Simulation summary

r2SCAN with semicore states predicts that an O atom (bonded to 2 In and 2 Zn at 1.97 to 2.24 Å) in amorphous indium zinc oxide with an atomic In:Zn ratio of 1:1 (non-defective cell, melt-quench realization 6) (remark: such values missed their lab check; a learned potential made the glass) has a nuclear quadrupole coupling constant C_Q of ¹⁷O of 3.25 MHz.
LAK on r2SCAN geometries gives an O atom (bonded to 1 Ga and 3 Zn at 1.84 to 2.10 Å) in amorphous gallium zinc oxide with an atomic Ga:Zn ratio of 1:1 (non-defective cell, melt-quench realization 6) (remark: such values missed their lab check; a learned potential made the glass) a nuclear quadrupole coupling constant C_Q of ¹⁷O of -1.34 MHz.
LAK on r2SCAN geometries gives an O atom (bonded to 2 In and 2 Zn; 2.75 Å from the defect) at an O vacancy with one H 3.7 Å away (charge -1; as H on metal; the missing O was bonded to 4 Zn; the metals nearest to the vacant site are Zn at 1.3 Å, Zn at 1.7 Å, Zn at 1.7 Å, Zn at 2.8 Å and In at 3.3 Å) in amorphous indium zinc oxide with an atomic In:Zn ratio of 1:3 (remark: such values missed their lab check; a learned potential made the glass; it may ionize in a larger cell; metals trap two of the electrons, and in HSE06 such forms are almost never as stable as charge +1; includes a lasting rearrangement of the glass) a nuclear quadrupole coupling constant C_Q of ¹⁷O of -1.73 MHz.
DFT (r2SCAN) gives an O atom (bonded to 2 In and 2 Zn; 3.16 Å from the defect) at interstitial H (charge -1; as a hydroxyl; nearest metals In at 2.3 Å, In at 2.5 Å, Zn at 2.5 Å, Zn at 2.6 Å and Zn at 2.7 Å) in amorphous In-Ga-Zn oxide (In:Ga:Zn = 2:1:3) (remark: such values missed their lab check; a learned potential made the glass; metals trap two of the electrons, and in HSE06 such forms are almost never as stable as charge +1) a nuclear quadrupole coupling constant C_Q of ¹⁷O of -2.58 MHz and a quadrupole asymmetry parameter η of 0.52.
r2SCAN with semicore states gives an O atom (bonded to 3 Zn at 1.86 to 1.91 Å) in amorphous gallium zinc oxide with an atomic Ga:Zn ratio of 1:2 (non-defective cell, melt-quench realization 6) (remark: such values missed their lab check; a learned potential made the glass) a nuclear quadrupole coupling constant C_Q of ¹⁷O of 4.06 MHz.
DFT (r2SCAN) gives an O atom (bonded to 1 In and 2 Ga; 2.67 Å from the defect) at an O vacancy holding two H (charge +2; as one H on metal and a hydroxyl; the missing O was bonded to 3 Ga; nearest metals Ga at 1.8 Å, Ga at 2.3 Å, Ga at 2.7 Å, Ga at 3.0 Å and Ga at 3.0 Å) in amorphous indium gallium oxide with an atomic In:Ga ratio of 1:2 (remark: such values missed their lab check; a learned potential made the glass) a nuclear quadrupole coupling constant C_Q of ¹⁷O of 4.14 MHz and a quadrupole asymmetry parameter η of 0.40.
DFT (r2SCAN) predicts that an O atom (bonded to 3 In and 1 Zn; 3.72 Å from the defect) at interstitial H (charge +1; as a hydroxyl; nearest metals Zn at 2.4 Å, In at 2.5 Å, Zn at 2.5 Å, In at 2.9 Å and Zn at 3.1 Å) in amorphous indium zinc oxide with an atomic In:Zn ratio of 2:1 (remark: such values missed their lab check; a learned potential made the glass) has a nuclear quadrupole coupling constant C_Q of ¹⁷O of -1.97 MHz and a quadrupole asymmetry parameter η of 0.70.
r2SCAN with semicore states predicts that an O atom (bonded to 3 Ga at 1.86 to 1.87 Å) in amorphous indium gallium oxide with an atomic In:Ga ratio of 1:5 (non-defective cell, melt-quench realization 3) (remark: such values missed their lab check; a learned potential made the glass) has a nuclear quadrupole coupling constant C_Q of ¹⁷O of 6.00 MHz.
r2SCAN with semicore states predicts that an O atom (bonded to 4 In at 2.11 to 2.18 Å) in amorphous indium gallium zinc oxide with an atomic ratio of In:Ga:Zn = 10:1:1 (non-defective cell, melt-quench realization 6) (remark: such values missed their lab check; a learned potential made the glass) has a nuclear quadrupole coupling constant C_Q of ¹⁷O of 2.01 MHz.
LAK on r2SCAN geometries predicts that an O atom (bonded to 2 In, 1 Ga and 1 Zn; to 2 In and 1 Ga without the defect; 3.93 Å from the defect) at an O vacancy with two H 2.2 and 4.7 Å away (charge +2; as one H on metal and a hydroxyl; the missing O was bonded to 2 In, 1 Ga and 1 Zn; the metals nearest to the vacant site are Zn at 2.0 Å, Ga at 2.1 Å, In at 2.5 Å, In at 2.9 Å and Ga at 3.2 Å) in amorphous indium gallium zinc oxide with an atomic ratio of In:Ga:Zn = 1:2:1 (remark: such values missed their lab check; a learned potential made the glass) has a nuclear quadrupole coupling constant C_Q of ¹⁷O of 3.46 MHz.
DFT (r2SCAN) gives an O atom (bonded to 3 Ga; 3.67 Å from the defect) at interstitial H (charge +1; as a hydroxyl; nearest metals Ga at 2.3 Å, Ga at 2.4 Å, Ga at 2.7 Å, Ga at 3.0 Å and Ga at 3.0 Å) in amorphous indium gallium zinc oxide with an atomic ratio of In:Ga:Zn = 1:4:1 (remark: such values missed their lab check; a learned potential made the glass) a nuclear quadrupole coupling constant C_Q of ¹⁷O of 4.83 MHz and a quadrupole asymmetry parameter η of 0.34.
LAK on r2SCAN geometries gives an O atom (of a hydroxyl; neighbours In at 2.09 Å (which has 6 O), Ga at 2.15 Å (5 O), In at 2.29 Å (6 O); H at 0.978 Å; 0.98 Å from the defect) at interstitial H (charge +1; as a hydroxyl; nearest metals Ga at 2.5 Å, In at 2.6 Å, Ga at 2.7 Å, In at 2.9 Å and Ga at 2.9 Å) in amorphous indium gallium zinc oxide with an atomic ratio of In:Ga:Zn = 2:3:1 (remark: such values missed their lab check; a learned potential made the glass) a nuclear quadrupole coupling constant C_Q of ¹⁷O of -6.36 MHz and a quadrupole asymmetry parameter η of 0.25.
LAK on r2SCAN geometries gives an O atom (bonded to 3 In and 1 Ga; 3.49 Å from the defect) at an O vacancy with one H 3.0 Å away (charge -1; as H on metal; the missing O was bonded to 1 In, 1 Ga and 1 Zn; the metals nearest to the vacant site are Zn at 1.6 Å, In at 2.0 Å, Ga at 2.5 Å, Zn at 3.1 Å and Zn at 3.5 Å) in amorphous InGaZnO4 (cooled at 270 K/ps) (remark: such values missed their lab check; a learned potential made the glass; it may ionize in a larger cell; metals trap two of the electrons, and in HSE06 such forms are almost never as stable as charge +1; includes a lasting rearrangement of the glass) a nuclear quadrupole coupling constant C_Q of ¹⁷O of 3.12 MHz.
LAK on r2SCAN geometries predicts that an O atom (bonded to 3 In and 1 Ga at 1.84 to 2.34 Å) in amorphous indium gallium oxide with an atomic In:Ga ratio of 2:1 (non-defective cell, melt-quench realization 5) (remark: such values missed their lab check; a learned potential made the glass) has a nuclear quadrupole coupling constant C_Q of ¹⁷O of 2.23 MHz.
HSE06 on r2SCAN geometries predicts that an O atom (bonded to 1 In and 2 Zn; 3.06 Å from the defect) at an O vacancy (charge +2; the missing O was bonded to 2 In and 1 Zn; nearest metals In at 2.3 Å, Zn at 2.6 Å, Zn at 2.8 Å, In at 2.9 Å and Zn at 3.2 Å) in amorphous indium gallium zinc oxide with an atomic ratio of In:Ga:Zn = 2:1:2 (remark: such values missed their lab check; a learned potential made the glass) has a nuclear quadrupole coupling constant C_Q of ¹⁷O of 5.45 MHz.
LAK on r2SCAN geometries gives an O atom (neighbours Ga at 1.88 Å (which has 3 O), In at 2.20 Å (6 O), In at 2.20 Å (5 O), In at 2.26 Å (6 O); 3.41 Å from the defect) at an O vacancy holding one H (charge -1; as H on metal; the missing O was bonded to 3 In and 1 Ga; nearest metals Ga at 1.7 Å, In at 1.9 Å, In at 2.4 Å, In at 2.5 Å and In at 3.6 Å) in amorphous indium gallium oxide with an atomic In:Ga ratio of 3:1 (remark: such values missed their lab check; a learned potential made the glass; it may ionize in a larger cell; metals trap two of the electrons, and in HSE06 such forms are almost never as stable as charge +1) a nuclear quadrupole coupling constant C_Q of ¹⁷O of -1.60 MHz and a quadrupole asymmetry parameter η of 0.71.
r2SCAN with semicore states gives an O atom (bonded to 1 Ga and 2 Zn at 1.85 to 1.91 Å) in amorphous indium gallium zinc oxide with an atomic ratio of In:Ga:Zn = 1:3:6 (non-defective cell, melt-quench realization 6) (remark: such values missed their lab check; a learned potential made the glass) a nuclear quadrupole coupling constant C_Q of ¹⁷O of -3.19 MHz.
LAK on r2SCAN geometries predicts that an O atom (bonded to 3 Ga at 1.84 to 1.92 Å) in amorphous gallium zinc oxide with an atomic Ga:Zn ratio of 5:1 (non-defective cell, melt-quench realization 4) (remark: such values missed their lab check; a learned potential made the glass) has a nuclear quadrupole coupling constant C_Q of ¹⁷O of 5.93 MHz.
DFT (r2SCAN) gives an O atom (bonded to 1 In, 1 Ga and 1 Zn; to 1 In, 1 Ga and 2 Zn without the defect; 1.85 Å from the defect) at interstitial H (charge +1; as a hydroxyl; nearest metals Zn at 2.4 Å, In at 2.6 Å, Zn at 2.8 Å, Ga at 3.2 Å and Ga at 3.4 Å) in amorphous indium gallium zinc oxide with an atomic ratio of In:Ga:Zn = 3:2:1 (remark: such values missed their lab check; a learned potential made the glass) a nuclear quadrupole coupling constant C_Q of ¹⁷O of 4.03 MHz and a quadrupole asymmetry parameter η of 0.14.
LAK on r2SCAN geometries predicts that an O atom (bonded to 1 In and 3 Zn; 3.09 Å from the defect) at an O vacancy (charge +2; the missing O was bonded to 2 In and 2 Zn; nearest metals Zn at 2.0 Å, In at 2.4 Å, Zn at 2.6 Å, In at 2.9 Å and Zn at 3.3 Å) in amorphous In-Zn oxide (In:Zn = 1:5) (remark: such values missed their lab check; a learned potential made the glass) has a nuclear quadrupole coupling constant C_Q of ¹⁷O of 2.14 MHz.
DFT (r2SCAN) predicts that an O atom (bonded to 1 Ga and 2 Zn; 2.39 Å from the defect) at interstitial H (charge -1; as H on metal; nearest metals Ga at 1.7 Å, Ga at 1.8 Å, Zn at 2.7 Å, Zn at 3.0 Å and Ga at 3.1 Å) in amorphous Ga-Zn oxide (Ga:Zn = 2:1) (remark: such values missed their lab check; a learned potential made the glass; usually not the lowest form at this charge) has a nuclear quadrupole coupling constant C_Q of ¹⁷O of 4.26 MHz and a quadrupole asymmetry parameter η of 0.50.
r2SCAN with semicore states gives an O atom (bonded to 1 In and 3 Zn at 1.89 to 2.12 Å) in amorphous indium zinc oxide with an atomic In:Zn ratio of 1:2 (non-defective cell, melt-quench realization 7) (remark: such values missed their lab check; a learned potential made the glass) a nuclear quadrupole coupling constant C_Q of ¹⁷O of -1.00 MHz.
HSE06 on r2SCAN geometries gives an O atom (bonded to 3 Ga; 3.81 Å from the defect) at an O vacancy (charge +2; the missing O was bonded to 2 Ga; nearest metals Ga at 2.5 Å, Ga at 2.9 Å, Ga at 3.2 Å, Ga at 3.4 Å and Ga at 3.6 Å) in amorphous Ga2O3 (remark: such values missed their lab check; a learned potential made the glass; includes a lasting rearrangement of the glass) a nuclear quadrupole coupling constant C_Q of ¹⁷O of 6.35 MHz.
HSE06 on r2SCAN geometries gives an O atom (bonded to 3 In and 1 Zn; 3.66 Å from the defect) at an O vacancy (charge 0; the missing O was bonded to 1 In, 1 Ga and 2 Zn; nearest metals Ga at 1.4 Å, Zn at 1.6 Å, Zn at 1.7 Å, In at 2.7 Å and Zn at 3.3 Å) in amorphous indium gallium zinc oxide with an atomic ratio of In:Ga:Zn = 5:1:6 (remark: such values missed their lab check; a learned potential made the glass) a nuclear quadrupole coupling constant C_Q of ¹⁷O of -2.17 MHz.
LAK on r2SCAN geometries predicts that an O atom (bonded to 1 In, 1 Ga and 2 Zn at 1.90 to 2.22 Å) in amorphous indium gallium zinc oxide with an atomic ratio of In:Ga:Zn = 4:1:1 (non-defective cell, melt-quench realization 6) (remark: such values missed their lab check; a learned potential made the glass; the sign means little, as η is near 1) has a nuclear quadrupole coupling constant C_Q of ¹⁷O of -3.08 MHz.
HSE06 on r2SCAN geometries gives an O atom (bonded to 2 In, 1 Ga and 1 Zn; 2.22 Å from the defect) at an O vacancy with one H 4.0 Å away (charge -1; as H on metal; the missing O was bonded to 2 In and 2 Zn; the metals nearest to the vacant site are Ga at 1.6 Å, In at 1.6 Å, Zn at 2.1 Å, Ga at 3.2 Å and Zn at 3.4 Å) in amorphous indium gallium zinc oxide with an atomic ratio of In:Ga:Zn = 3:1:1 (remark: such values missed their lab check; a learned potential made the glass; it may ionize in a larger cell; metals trap two of the electrons, and in HSE06 such forms are almost never as stable as charge +1) a nuclear quadrupole coupling constant C_Q of ¹⁷O of 2.72 MHz.
r2SCAN with semicore states predicts that an O atom (bonded to 3 In and 1 Zn at 1.97 to 2.22 Å) in amorphous indium zinc oxide with an atomic In:Zn ratio of 5:1 (non-defective cell, melt-quench realization 7) (remark: such values missed their lab check; a learned potential made the glass) has a nuclear quadrupole coupling constant C_Q of ¹⁷O of -1.63 MHz.
LAK on r2SCAN geometries gives an O atom (bonded to 3 Ga; 2.67 Å from the defect) at interstitial H (charge -1; as H on metal; nearest metals Zn at 1.6 Å, Ga at 1.7 Å, Ga at 3.1 Å, Zn at 3.2 Å and Zn at 3.4 Å) in amorphous Ga-Zn oxide (Ga:Zn = 1:5) (remark: such values missed their lab check; a learned potential made the glass; usually not the lowest form at this charge) a nuclear quadrupole coupling constant C_Q of ¹⁷O of 4.77 MHz.
LAK on r2SCAN geometries predicts that an O atom (bonded to 4 In; 3.00 Å from the defect) at interstitial H (charge -1; as H on metal; nearest metals In at 1.9 Å, In at 2.8 Å, In at 2.8 Å, In at 3.1 Å and In at 3.5 Å) in amorphous In2O3 (remark: such values missed their lab check; a learned potential made the glass; usually not the lowest form at this charge) has a nuclear quadrupole coupling constant C_Q of ¹⁷O of -3.14 MHz.